First-principles data

crystal	system	theory	remark	Bader charge of the Zr atom [e]	total Bader charge of the ligands [e]	outward displacement of the Zr atom [Å]	length of the Zr atom's shortest bond to the surface [Å]	number of the Zr atom's remaining bonds to the surface
fluorinated (-111)-oriented slab of monoclinic ZrO2 with 18.0 × 10¹⁴ fluorine atoms per cm²	top Zr atom (originally bonded to already come out onto the surface, 6.4 Å from its site, and has 6 F) carrying 4 H (the surface has 4 F fewer), in a rebuilt form of the surface, 1.33 nm² cell	r2SCAN+rVV10	includes a rearrangement of the surface; the surface has many rebuilt forms, and lower ones may exist; the surface is metastable, as it has a lower form	2.45	-2.10	-2.96	2.05	5